First-principles data

C2H10CdCl4N2 in P21/c / r2SCAN+rVV10 / B/G: 3.25 / speed of sound (longitudinal): 4.22 km s⁻¹ / speed of sound (transverse waves): 1.97 km s⁻¹ / average acoustic velocity: 2.22 km s⁻¹ / Θ_D: 289 K / theoretical minimum κ_L: 0.87 W m⁻¹ K⁻¹
NaYF4 in P4/mmm / r²SCAN / in-plane electron effective mass m*_ab: 0.72 m0 / electron effective mass along the c axis: 0.83 m0
cesium actinium cobalt oxide CsAcCoO4 in P21/m / r2SCAN+U / Θ_CW: -12 K
CaLuIO6 in P-31c / r²SCAN / volume per atom: 13.8 Å^3/atom
strontium magnesium bismuth fluoride SrMgBiF in P4/nmm / r2SCAN shifted to the HSE06 gap with spin–orbit coupling / ordinary-ray index of refraction at a wavelength of 589 nm: 3.58 / refractive index at 589 nm for light polarized along c: 3.16
ordered Ge0.5Si0.5 in C2/m / r²SCAN / distance to the convex hull: 58 meV/atom / E_coh: 4.22 eV per atom / theoretical density: 3.81 g/cm³
Ca2Pt6Ge3 in P-62m / r²SCAN / DOS at E_F: 0.39 per eV per atom
VRhIrPt intermetallic in Pmmm / r²SCAN / density of states at the Fermi level with spin-orbit coupling: 0.75 per eV per atom / cohesive energy including spin-orbit coupling: 5.84 eV per atom
sodium uranium plutonium sulfide Na2UPu2S6 in C2/m / r2SCAN+rVV10 / magnitude of the U spin magnetic moment with spin-orbit coupling: 1.82 μ_B / magnitude of the Pu spin magnetic moment with spin-orbit coupling: 4.53 μ_B / net spin magnetic moment including spin–orbit interaction: 11.60 μB per formula unit
sodium molybdenum fluoride NaMoF4 in P21/c / r2SCAN+U shifted to the HSE06 gap / direct absorption onset at α = 1 μm⁻¹: 4.45 eV / calculated absorption onset relative to the band gap: 0.40 eV / direct absorption onset at α = 10 μm⁻¹: 7.70 eV / direct absorption coefficient at 589 nm: 0.00 per μm / ideal solar cell efficiency η (thickness L = 0.5 μm, direct absorption): 0.0 %
KHf2(AsO4)3 in R-3c / r²SCAN / electron effective mass: 0.56 m0
CaMg2Ru in Cmcm / r²SCAN / Ca 3d contribution to N(E_F) in states per eV per Ca atom: 0.26 / Ru 4d contribution to N(E_F) in states per eV per Ru atom: 0.72
Fe4NiPt4 in I4/mmm / r²SCAN / net spin moment: 1.65 μ_B/atom
TaNb2Au in P4mm / r²SCAN / spectral reflectance R(λ) at 450 nm: 55 % / spectral reflectance R(λ) at 550 nm: 56 % / spectral reflectance R(λ) at 633 nm: 60 % / spectral reflectance R(λ) at 650 nm: 61 %
copper zirconium selenide CuZr2Se4 in Fd-3m / r²SCAN / real part of the dielectric function at 633 nm: 8.5 / optical dielectric constant (imaginary part, 633 nm): 11
Cu3AsS4 in I-42m / r²SCAN / average atomic basin volume of copper from Bader analysis: 13.4 Å3 / average atomic basin volume of arsenic from Bader analysis: 15.7 Å3 / average atomic basin volume of sulfur from Bader analysis: 22.3 Å3
CsH2F3 in P212121 / r²SCAN / occupation n_5p per Cs atom: 6.0 / occupied Cs 5p band center relative to the valence band maximum: -3.67 eV / occupation n_1s per H atom: 0.3 / occupied H 1s band center relative to the valence band maximum: -4.90 eV / occupation n_2p per F atom: 5.7 / occupied F 2p band center relative to the valence band maximum: -1.12 eV
WO(PO4) in C2/c / r2SCAN+U / B/G: 1.33 / speed of sound (longitudinal): 5.33 km s⁻¹ / speed of sound (transverse waves): 3.27 km s⁻¹ / average acoustic velocity: 3.61 km s⁻¹ / Θ_D: 465 K / theoretical minimum κ_L: 1.2 W m⁻¹ K⁻¹
aluminum antimonide AlSb in P42/mnm / r2SCAN+rVV10 / first-neighbor distance r(Al–Sb): 2.65 Å
EuV2Al20 intermetallic in Fd-3m / r²SCAN / DOS at E_F: 0.34 per eV per atom
Sc4RhZn3 intermetallic in Pmmm / r²SCAN / abs. cross section per particle volume (small sphere in water, 400–700 nm): 19 μm²/μm³ / abs. cross section per particle volume (small sphere in water, 700–1350 nm): 8.3 μm²/μm³
yttrium ruthenium rhodium boride YRu2RhB2 in Cmmm / r²SCAN / C44: 92.4 GPa / C55: 125 GPa / C66: 123 GPa
platinum bromide PtBr in R-3m / r2SCAN+rVV10 / energy separation ΔE to the next valence band: 0.85 eV
strontium rhodium arsenide Sr2Rh2As in C2/c / r²SCAN / interband contribution to ε_2 at 3 eV: 9.9 / interband contribution to ε_2 at 5 eV: 4.8
2H-SnS2 in P-3m1 / r2SCAN+rVV10 / occupation n_5s per Sn atom: 1.2 / occupied Sn 5s band center relative to the valence band maximum: -7.51 eV / occupation n_5p per Sn atom: 2.0 / occupation n_3p per S atom: 4.5 / occupied S 3p band center relative to the valence band maximum: -1.91 eV
K4(O2)Br3 in C2/c / r2SCAN+rVV10 / volume per atom: 29.5 Å^3/atom
Ca4ZnGa intermetallic in P4/mmm / r²SCAN / average partial charge on calcium by Bader partitioning: 1.15 e / average partial charge on zinc by Bader partitioning: -2.45 e / average partial charge on gallium by Bader partitioning: -2.14 e
cesium manganese selenide CsMn5Se8 in C2/m / r²SCAN / formation energy: -0.87 eV per atom
MgSe2O6F2 in P-3 / r2SCAN+rVV10 / B/G: 1.35 / speed of sound (longitudinal): 3.68 km s⁻¹ / speed of sound (transverse waves): 2.24 km s⁻¹ / average acoustic velocity: 2.48 km s⁻¹ / Θ_D: 304 K / theoretical minimum κ_L: 0.77 W m⁻¹ K⁻¹
Sr2Ag2Sn3 intermetallic in C2/m / r²SCAN / density of states at the Fermi level with spin-orbit coupling: 0.48 per eV per atom
CuMnOSe in P4/nmm / r²SCAN / max. atomic-sphere spin moment m_s: 4.39 μ_B
Zr3NiPt2Zn3 in P-62m / r²SCAN / real part of the dielectric function at 633 nm: -1.8 / optical dielectric constant (imaginary part, 633 nm): 28